* NbSF2 (No. 123), -4.5% biaxial strain in the (001) plane, other dimensions held: PBEsol lowest zone-center optical phonon frequency (negative if imaginary) 156.1 cm^-1